DFT results

* CrZrCN [Cm]: PBEsol volume 10.4 Å³/atom
* MgZnO2 [P3m1], +2.4% (0001) biaxial strain: rigid-ion Morse (force field) strain energy per atom 4.723 meV/atom, average in-plane stress (tensile positive) 1.843 GPa